Calculations on the aqueous oxidation of the Si-H bond of SiH(NH2)2-H (a cluster model of hydrogen-rich nitride or polysilazane) by HO2⁻ (3 further explicit waters, etchant at 1 mol/L, multistep oxidation) with PBE0-D3(BJ)/SMD//B3LYP-D4 (remark: this method missed its lab check) yield a relative Gibbs energy of intermediate 3 (adduct, 25 °C, separated reactants = 0) of -17.5 kJ mol⁻¹, a Gibbs energy of the fourth transition state relative to the separated reactants (H-O forms, Si-H breaks, O-O breaks and H transfer, 25 °C) of 43.8 kJ/mol and a G<sub>rel</sub> of the product complex (25 °C, reference: infinitely separated reactants) of -435.8 kJ mol⁻¹.
Calculations on the scandium–carbon complex (Sc<sub>Zr</sub>–C<sub>O</sub>) in monoclinic ZrO<sub>2</sub> (P2<sub>1</sub>/c) (charge +1, spin 1, on the O site with 3 Zr at a mean 2.09 Å, about C1 symmetry, nucleus: O with 4 Zr at 2.12 to 2.33 Å, 2.59 Å from the atom with the most spin) with r²SCAN on HSE06 geometries yield a ¹⁷O C<sub>Q</sub> of -0.90 MHz and a local spin population from Voronoi analysis of 0.040 electrons.
Calculations on the O atom (of those within 4 Å) whose 1s level changes most at an O vacancy holding two H (charge 0) in a-In–Ga–Zn–O with cation ratio In:Ga:Zn = 2:1:2 with HSE06 on r²SCAN geometries (remark: such values missed their lab check; a learned potential made the glass; some sites include a lasting rearrangement of the glass) yield a mean magnitude of the ¹⁷O quadrupolar coupling constant C_Q over 7 sites of 3.13 MHz, a lowest absolute value of C_Q(¹⁷O) across 7 sites of 2.25 MHz, a ¹⁷O C_Q magnitude (max of 7 sites) of 3.95 MHz and a standard deviation (1σ) of the magnitude of the ¹⁷O quadrupolar coupling constant C_Q over 7 sites of 0.58 MHz.
With RPBE on r²SCAN geometries, we obtain for vacancy-mediated molybdenum diffusion in Ni<sub>2</sub>Al<sub>3</sub> (P-3m1) (on Al's site, paired with a vacancy of Al) (remark: not checked against measurements) an E<sub>b</sub>(solute–vacancy), with E<sub>b</sub> > 0 for attraction of 0.05 eV.
Calculations on osmium incorporated on the hafnium sublattice (Os<sub>Hf</sub>) in monoclinic HfO<sub>2</sub> (charge -2, atom: O with 3 Hf at 2.06 to 2.11 Å, 2.9 Å from the defect) with PBEsol ΔSCF on r²SCAN geometries (remark: such values missed their lab check) yield an O 1s XPS chemical shift vs. the equivalent site in the defect-free crystal of -1.06 eV and an O 1s core-level binding energy shift relative to the average over O sites in the perfect crystal of -0.82 eV.
With DFT-PBEsol, we obtain for the band of the Ge-S stretch of SH bonded to Ge (2 modes per cell) at the reacting site after the step S-H* + Hf(NMe2)4 → S-Hf(NMe2)3* + HNMe2 on fully passivated Ge(100)-2×1 with one SH on each dimer atom along one side of the row and one H on each along the other (1.3 nm² cell) (remark: the product may have lower forms) an intensity-weighted harmonic frequency ΣI_iω_i/ΣI_i of 364 cm^-1.
Calculations on an In atom (bonded to 6 O; 3.87 Å from the defect) at an O vacancy holding one H (charge +1; as H on metal; the missing O was bonded to 1 In and 2 Ga; nearest metals Ga at 1.9 Å, Ga at 2.5 Å, In at 2.6 Å, In at 2.9 Å and Ga at 3.6 Å) in amorphous In-Ga-O with In:Ga = 2:1 with HSE06 on r²SCAN geometries (remark: such values missed their lab check, which had only other elements; a learned potential made the glass) yield an indium-115 quadrupolar coupling C_Q of 152 MHz.
With HISS, we obtain for nickel incorporated on the yttrium sublattice (Ni<sub>Y</sub>) in cubic Y<sub>2</sub>O<sub>3</sub> (Ia-3) (on the Y site with 6 O neighbours at a mean 2.28 Å, net spin 1 μB at charge -2 and 0 μB at charge -3, in a metastable form at charge -2) (remark: it has rearranged away from the named sites; a lower electronic state was found; the host also self-traps holes; such values missed their lab check) a 0 K emission peak width (FWHM) for capture of a VBM hole by the -3 charge state of 0.48 eV.
With DFT (r2SCAN), we obtain for an O atom (bonded to 2 Ga; to 3 Ga without the defect; 1.68 Å from the defect) at interstitial H (charge -1; as a hydroxyl; nearest metals Ga at 2.3 Å, Zn at 2.5 Å, In at 2.6 Å, Ga at 3.1 Å and In at 3.1 Å) in a-In–Ga–Zn–O with cation ratio In:Ga:Zn = 2:3:1 (remark: such values missed their lab check; a learned potential made the glass; metals trap two of the electrons, and in HSE06 such forms are almost never as stable as charge +1; includes a lasting rearrangement of the glass) a nuclear quadrupole coupling constant C_Q of ¹⁷O of -4.40 MHz and an EFG asymmetry parameter η of 0.89.
With RPBE on rescaled rev-vdW-DF2 geometries, we obtain for outward hopping of O atoms at the RuAl(110) surface with Al/Ru termination (the most weakly bound atom of an adsorbed layer of 5.3 O atoms/nm² (4 per cell), with the others left on the surface, from its most stable site 2.15 to 4.3 Å deep to that up to 2.15 Å deep) (remark: not checked against measurements) an overall ΔE‡ (no ZPE correction) of 1.05 eV.
Calculations on the reaction Si-Si + HCl → Si-Cl + H-Si of one molecule with one Si-Si bond in amorphous SiOₓ with x = 1.5 (modelled as Si44O66) (at one 2.37 Å bond picked as typical, with the attacked Si bonded to 3 O and 1 Si, and the leaving Si to 2 O and 2 Si at angles of 99°, 109° and 117° to the bond) with rev-vdW-DF2 on r²SCAN+rVV10 geometries (remark: the same calculation in r2SCAN+rVV10 missed its lab check on reaction energies; the glass is a bond-switching model) yield an energy change on reaction, starting from the free gas and the gas-free glass (negative when favoured) of -0.44 eV.
With DFT (r2SCAN), we obtain for an O atom (bonded to 1 In and 2 Ga; 2.79 Å from the defect) at an O vacancy (charge +2; the missing O was bonded to 3 Ga; nearest metals Ga at 2.0 Å, Ga at 2.1 Å, Ga at 2.2 Å, In at 3.2 Å and Ga at 3.7 Å) in amorphous In-Ga-O with In:Ga = 1:2 (remark: not checked against measurements; a learned potential made the glass; includes a lasting rearrangement of the glass; without the cell's charged background, about 0.2 eV higher per unit of positive charge; with the core hole its sign may differ) an initial-state O 1s core-level binding energy shift relative to the O average in the defect-free film of -0.32 eV and an initial-state O 1s core-level binding energy shift relative to the same atom in the defect-free structure of -0.28 eV.
With rev-vdW-DF2, we obtain for substitutional Hf at a site 3.0 Å below the Mo(100) surface a Hf z-coordinate relative to the top atoms of the clean slab (positive towards vacuum) of -3.00 Å, a displacement Δr of Hf from its nominal lattice site of 0.03 Å, a nearest-neighbor Hf–Mo distance of 2.77 Å, a Bader charge on Hf of 1.06 e and a greatest distance moved by a host atom of 0.07 Å.
With DD-PBE0 on HSE06 geometries, we obtain for Tc on Ti's site in tetragonal SrTiO3 (I4/mcm) (charge +2, spin 1/2, about C1 symmetry) (remark: some of the distortion may be the host's own) a total oxygen spin population of 0.28 electrons, a total strontium spin population of 0.01 electrons, a total technetium spin population of 0.69 electrons and a total titanium spin population of 0.02 electrons.
With r²SCAN+rVV10, we obtain for a slab model of the orthorhombic Pca21 ZrO<sub>2</sub> (010) surface (free-standing, 6 cation layers) (polar axis c, 2×1 cell, bare, doped with 2 Gd for Zr and 1 O vacancy per 54 Å² cell, dopants in the outermost cation layer) (remark: not checked against measurements) a solution energy relative to bixbyite Gd<sub>2</sub>O<sub>3</sub> and monoclinic ZrO<sub>2</sub> of -0.118 eV per Gd and a vacuum-level offset of the doped film minus that of the undoped film (dopant-side face relative to the opposite face) of -1.63 eV.
Calculations on a surface Cu atom (bonded to 9 Cu, and to I of the adsorbate; level with the adsorbate-free surface's top heavy atom; one of 6 alike) beside reacted BI3 (split into BI (on Cu) and 2 × I (on Cu)) on clean Cu(111) (coverage 1.14 per nm²) with r²SCAN+rVV10 (remark: other products may be lower) yield a shortest Cu-Cu bond distance of 2.48 Å, a longest Cu–Cu bond of 2.59 Å and a surface–adsorbate Cu–I bond length of 2.65 Å.